Formula; Space group; Case; Functional; Remark; Result
AgCuGa4; P4/mmm; (101) surface, 6.8 Å film; r2SCAN; doubtful: the cells may differ in a second way, such as a distortion that only some of them made, so their differences needn't come from the stated change; electron work function 4.32 eV
Hf5AgSn3; #193; titanium dopant on a hafnium site (TiHf) (7-fold site), 1 of 20 replaced; r2SCAN+SOC; -; density of states within about 0.4 eV of the Fermi energy 0.659 states/eV per atom
CsCuSe; Cmcm; neutral Cs interstitial, 36-atom cell; PBEsol; doubtful; "cell spin magnetic moment 0.238 μB; maximum local spin moment 0.006 μB"
MgNi5; #65; -; PBEsol; without LO-TO splitting; top zone-centre optical mode 362 cm⁻¹
(100)-oriented LaRhNiSnAs surface; #129; film thickness 4.3 Å; LDA; -; electron work function 4.17 eV
Y2ScN3; P-3m1; (11-20) surface, 6.7 Å film; HSE06; -; "average nearest-neighbor distance 2.144 Å; distance between the top and bottom atomic planes of the slab 5.020 Å; shortest interatomic distance 2.049 Å"
Ta5Fe; P4/mmm; (110) surface, 9.0 Å film; MACE-MPA-0 (machine-learned potential); -; surface formation energy 2.28 J/m^2
RhIn2; #140; -; PBEsol; -; lowest zone-center optical phonon frequency (negative if imaginary) 74.08 cm⁻¹
SiP2 (silicon diphosphide); -; selenium dopant on a phosphorus site (SeP) (site 2 of 4) in a sheet, 1 of 32 replaced; HSE06; doubtful; electron work function 4.31 eV
MgCdSn4O6; #8; neutral vacant tin site (VSn) (site 4 of 4), cell size N_atoms = 36; HSE06+D3(BJ); doubtful; calculated largest gap near EF 1.219 eV
Ag2GeO3 (silver metagermanate); #36; -; MACE-MPA-0 (machine-learned potential); -; lowest zone-center optical phonon frequency (negative if imaginary) 20.37 cm⁻¹
SnGeSSe3; #12; neutral antisite selenium on the tin sublattice (SeSn), 24-atom supercell, referenced to the pure elements; vdW-DF3-opt1; doubtful: it includes the strain energy of another functional's geometry; formation energy 1.62 eV
rhombohedral lanthanum gallate; -; erbium dopant on a lanthanum site (ErLa), 1 of 6 replaced; PBEsol; -; "lattice parameter a 5.505 Å; c-axis length 13.20 Å; mean dopant–neighbour distance over the 3 closest atoms 2.246 Å; atomic volume change ΔΩ/Ω0 -1.167 %"
(100)-oriented BeAg2SnS4 surface; #82; film thickness 5.6 Å; r2SCAN+D3(BJ); -; valence band maximum below the vacuum level 5.79 eV
MgIn2VO6; #146; -; r2SCAN+D3(BJ)-ATM; doubtful: the cell's symmetry or starting geometry may have kept it from a lower structure; "density of states within about 0.4 eV of the Fermi energy 0.264 states/eV per atom; DOS spin polarization near EF 99.99 %"
Pd8Si; #139; -; PET-MAD-S 1.6 (machine-learned potential); -; "C11 247.5 GPa; C12 109.5 GPa; C13 157.1 GPa; C33 180.6 GPa; C44 53.84 GPa"